Calculated properties

iridium vacancy on the (331) face of fcc iridium, ideal bulk termination by r2SCAN meta-GGA (remark: not checked against measurements) -> formation energy E_f, bulk reference 0.79 eV
oxygen outdiffusion at silicon-terminated tetragonal MoSi2(112), 1.2 × 10¹⁴ O atoms/cm², migration from the most favorable site 2.15–4.3 Å deep to the most favorable one no deeper than 2.15 Å by BEEF-vdW + harmonic transition-state theory on rescaled rev-vdW-DF2 geometries and vibrations (remark: not checked against measurements) -> lg(k/s⁻¹) at 200 °C 10.7, lg(k/s⁻¹) at 300 °C 11.1, lg(k/s⁻¹) at 400 °C 11.4
gas-phase reaction PI3 + H2O → PI2(OH) + HI by CCSD(T)//PBE0-D3(BJ) (remark: not checked against measurements) -> 298 K reaction enthalpy 4.2 kJ/mol
thermal ALD of Ru on Ru(0001) from Ru(cod)(CO)3, then O2, then NH3, doses: 10 Pa for 2 s then 100 Pa for 10 s then 100 Pa for 10 s, with 5 s purges, cod: 1,5-cyclooctadiene by a mean-field microkinetic model on rev-vdW-DF2 (worse than guessing on published processes) (remark: this model missed its lab check; the model has no sink for the precursor's carbon, so any that stays limits growth; no growth of Ru, with solid C favoured; that may be false, as this functional puts deposition too far uphill) -> net Ru GPC at 300 °C 0.00 atoms/nm²
SiO2-capped Si0.75Ge0.25(001) pseudomorphically strained to silicon, O atom (bonded to 2 Si at 1.60 to 1.64 Å with an angle of 146°; 3.2 Å from the defect's centre; 0.8 Å into the amorphous SiO2 from the interface) at a Si dangling bond (backed by two Si and one Ge, a model of the Pb1 centre) (charge -1; 0.7 Å into the Si0.75Ge0.25 from the interface) in a stack by r2SCAN ΔSCF on HSE06 geometries (remark: atoms' shifts narrowly missed their lab check; one small model of the interface; the alloy is an ordered stand-in) -> O 1s chemical shift relative to the same atom in the absence of the defect -0.72 eV
CHC-covered Si-terminated NbSi2(10-12), surface cell area 1.53 nm² by rev-vdW-DF2 (remark: not checked against measurements; the surface itself rearranges; lies above a mixture of thinner and denser layers in rev-vdW-DF2) -> E_f per adsorbate at 9.8 nm⁻² (average, referenced to CH4(g) and H2(g)) 3.20 eV
single Cl dopant replacing a host atom 1.8 Å under the Rh(100) surface by rev-vdW-DF2 (remark: metastable, as the impurity lies over 1 eV lower away from the site) -> perpendicular height of chlorine measured from the outermost atoms of the clean surface -2.39 angstrom, off-centre displacement of the chlorine atom 0.56 angstrom, shortest d(Cl–Rh) 2.38 angstrom, q_Bader(Cl) -0.31 e, largest shift in a host atom's position 0.07 angstrom
magnesium aluminum oxide spinel (space group Fd-3m), Ge dopant on an Al site (Ge_Al) by r2SCAN meta-GGA -> Bader charge of the Ge atom in charge state +1 2.54 e, Bader charge of the Ge atom in charge state -1 1.28 e
gaseous InH2(NCO) by PBE0-D3(BJ) -> distance from the central In to the ligand H atom 1.702 angstrom, distance from the central In to the ligand N atom 2.048 angstrom, IAO atomic charge at the In center 0.85 e, central-atom In charge from Bader charge analysis 1.32 e
gas-phase dissociative attachment (e + LaH2(NH2) → NH2⁻ + LaH2) by B2GP-PLYP-D3(BJ)//ωB97X-D3(BJ) (remark: not checked against measurements) -> thermochemical threshold at 0 K 3.50 eV
reaction of H2O with GeF2(SiH3)2 in water to give GeF2(OH)(SiH3) and SiH4, 1 molar in pure water, molecules treated as undissociated, explicit solvent omitted by r2SCAN-D4/SMD//B3LYP-D4 (remark: checked against only a few measurements) -> Gibbs free energy change for the reaction at 25 °C -38.2 kJ/mol
pair of neutral Ag and Re atoms in vacuum, different orbitals for different spins, lowest state found by scalar-relativistic r2SCAN -> total spin squared ⟨S²⟩ at an interatomic distance of 0.4 Å 6.01, total spin squared ⟨S²⟩ at an interatomic distance of 0.45 Å 2.10, total spin squared ⟨S²⟩ at an interatomic distance of 0.5 Å 2.02, total spin squared ⟨S²⟩ at an interatomic distance of 0.6 Å 6.01, total spin squared ⟨S²⟩ at an interatomic distance of 0.7 Å 2.02, total spin squared ⟨S²⟩ at an interatomic distance of 0.8 Å 2.03
β-Si3N4(0001) with 6.0 OH/nm² and 6.0 NH/nm², reaction O-H* + Ru(tmm)(CO)3 → O-Ru(CO)3(tmm·H)* (Ru(tmm)(CO)3 = tricarbonyl(trimethylenemethane)ruthenium), 1.50 nm² supercell by r2SCAN+rVV10 (remark: not checked against measurements; the slab has a lower form) -> reaction energy to the adsorbed products, relative to the separated reactants -0.59 eV
a-In2O3, In atom (neighbours O at 2.08, 2.13, 2.17 and 2.24 Å; H at 1.89 Å; nearest metal In at 3.17 Å; 1.88 Å from the defect) at an O vacancy holding one H (charge +1; as H on metal; the missing O was bonded to 3 In; nearest metals In at 1.9 Å, In at 2.0 Å, In at 2.9 Å, In at 3.6 Å and In at 3.7 Å) by LAK on r2SCAN geometries (remark: such values missed their lab check, which had only other elements; a learned potential made the glass) -> C_Q (e²qQ/h) of ¹¹⁵In -58 MHz, EFG tensor asymmetry 0.40
a-TiO2 (4.1 OH/nm²), inhibitor layer of bis(dimethylamino)dimethylsilane (bound by SiMe2(NMe2)2 + H* → SiC4H12N* + C2H7N), 1.46 nm² supercell by optB88-vdW//r2SCAN+rVV10 (remark: r2SCAN+rVV10 missed its lab check on layers' densities and losses; one patch of a glass that a learned potential made) -> saturation packing density, limited by available sites or by a loss of over 0.6 eV in energy gain relative to the first molecule 2.0 molecules per nm²
defect complex of an oxygen vacancy and an added nitrogen atom near the a-Al2O3/a-InGa3Zn2O8 heterointerface, distance from interface 1 into the amorphous InGa3Zn2O8: 1.1 Å by TASK (remark: one site in one model; a metastable level in HSE06; the glass itself may hold the carrier; includes a wider rearrangement of the stack; an unsure charge correction; its depth differs with its charge; the same calculation in HSE06 missed its lab check) -> +4/+3 CTL referenced to the VBM of amorphous InGa3Zn2O8 0.54 eV